- Ta3VPt4 (I4/mmm): HSE density of states within about 0.4 eV of the Fermi level 0.401 states/eV per atom, shear modulus (Hill average) 147.6 GPa, Young's modulus (Hill average) 374.5 GPa, highest zone-centre vibration of the computed cell 233.7 cm⁻¹, energy of mixing from VPt and TaPt in the P4/mmm structure -8.880 meV/atom, Poisson's ratio (Hill average) 0.269
- In<sub>5</sub>GaAs<sub>2</sub>Bi<sub>4</sub> (C2, No. 5): DFT-LDA density of states within about 0.4 eV of the Fermi level 0.094 states/eV per atom
- Mn<sub>2</sub>NiPt<sub>9</sub> (P-3m1, No. 164), under biaxial strain of +0.8% in the (0001) plane: AM05 density of states within about 0.4 eV of the Fermi level 1.115 states/eV per atom, spin polarisation near the Fermi level 0.55 %, largest spin moment on one atom 3.662 μB
- BaPtGe<sub>3</sub> (Fmm2, No. 42): OFR2 density of states within about 0.4 eV of the Fermi level 0.332 states/eV per atom
- Hf<sub>2</sub>Pd<sub>3</sub>PtAu<sub>2</sub> (C222, No. 21): GGA-PBEsol density of states within about 0.4 eV of the Fermi level 0.291 states/eV per atom, shear modulus (Hill average) 85.68 GPa, Young's modulus (Hill average) 225.6 GPa, highest zone-centre vibration of the computed cell 191.3 cm⁻¹, energy of mixing from HfPd2Au and HfPt2Au in the I4/mmm structure -6.645 meV/atom, Poisson's ratio (Hill average) 0.316
- Ru<sub>2</sub>NiAl<sub>2</sub> (I4mm, No. 107): r²SCAN+rVV10 density of states within about 0.4 eV of the Fermi level 1.004 states/eV per atom
- V3CrB2 (Fmm2): r²SCAN density of states within about 0.4 eV of the Fermi level 0.617 states/eV per atom, highest zone-centre vibration of the computed cell 659.2 cm⁻¹
- Ca<sub>3</sub>Ag<sub>2</sub>Zn<sub>2</sub>P<sub>4</sub> (P-3m1, No. 164): GGA-PBEsol density of states within about 0.4 eV of the Fermi level 0.101 states/eV per atom, shear modulus (Hill average) 38.86 GPa, Young's modulus (Hill average) 98.62 GPa, elastic constant C11 147.9 GPa, elastic constant C12 68.39 GPa, elastic constant C13 34.28 GPa
- tetragonal TiCrIr₆ (P4/mmm): PBEsol+SOC density of states within about 0.4 eV of the Fermi level 0.778 states/eV per atom, largest spin moment on one atom 1.096 μB, largest orbital moment on one atom, in size 0.021 μB
- CoNi<sub>2</sub>Pt<sub>3</sub>Cu<sub>6</sub> (C2/m, No. 12): HSE density of states within about 0.4 eV of the Fermi level 0.290 states/eV per atom, spin polarisation near the Fermi level -11.90 %, largest spin moment on one atom 2.140 μB
- Nb<sub>3</sub>Mo<sub>2</sub>Co (P4/mmm, No. 123): DFT-LDA density of states within about 0.4 eV of the Fermi level 0.939 states/eV per atom
- Ta2TiCo9 (P-3m1): r²SCAN density of states within about 0.4 eV of the Fermi level 0.897 states/eV per atom
- HfNiSi<sub>4</sub> (C2/m, No. 12): r²SCAN density of states within about 0.4 eV of the Fermi level 0.329 states/eV per atom, highest zone-centre vibration of the computed cell 446.4 cm⁻¹
- In<sub>4</sub>Ni<sub>4</sub>BiSb<sub>3</sub> (P-43m, No. 215): r²SCAN density of states within about 0.4 eV of the Fermi level 0.398 states/eV per atom
- Mg<sub>2</sub>CaBN<sub>3</sub> (P6<sub>3</sub>/mmc, No. 194), under biaxial strain of -1.5% in the (0001) plane: SOGGA density of states within about 0.4 eV of the Fermi level 0.200 states/eV per atom, energy relative to the unstrained cell 4.118 meV/atom, mean in-plane stress, positive in tension -3.062 GPa
- HfCdGa2 (C2/m): r²SCAN+D3(BJ)-ATM density of states within about 0.4 eV of the Fermi level 0.291 states/eV per atom
- NbSn3S8 (P-3m1), at 1 GPa: rVV10 density of states within about 0.4 eV of the Fermi level 0.323 states/eV per atom
- Cd<sub>3</sub>Ga<sub>3</sub>Bi<sub>3</sub>SeS<sub>2</sub> (Cm, No. 8): HSE density of states within about 0.4 eV of the Fermi level 0.037 states/eV per atom
- Pt3Au6Zn2Hg (Cmm2): BEEF-vdW density of states within about 0.4 eV of the Fermi level 0.320 states/eV per atom, energy of mixing from PtAu2Zn and PtAu2Hg in the P4mm structure 19.38 meV/atom
- Mg6IrRh2Cu3 (C2/m), at 6 GPa: DFT-LDA density of states within about 0.4 eV of the Fermi level 0.324 states/eV per atom
- Fe<sub>6</sub>Al<sub>3</sub>VSi<sub>2</sub> (Cmmm, No. 65), -0.8% uniaxial strain parallel to [001]: GGA-PBEsol density of states within about 0.4 eV of the Fermi level 0.739 states/eV per atom, energy relative to the unstrained cell 0.673 meV/atom, uniaxial stress, positive in tension -2.458 GPa
- In3Cr2NiO6 (C2/m): r²SCAN+rVV10 (remark: not the ground state) density of states within about 0.4 eV of the Fermi level 0.378 states/eV per atom, spin polarisation near the Fermi level 92.91 %, largest spin moment on one atom 2.432 μB, energy of mixing from InCrO2 and InNiO2 in the R-3m structure -10.61 meV/atom
- BaCuO<sub>2</sub> (Cmmm, No. 65): r²SCAN density of states within about 0.4 eV of the Fermi level 0.204 states/eV per atom, highest zone-centre vibration of the computed cell 434.9 cm⁻¹
- TaNbAsSb (Imm2, No. 44): GGA-PBEsol density of states within about 0.4 eV of the Fermi level 0.316 states/eV per atom, highest zone-centre vibration of the computed cell 269.6 cm⁻¹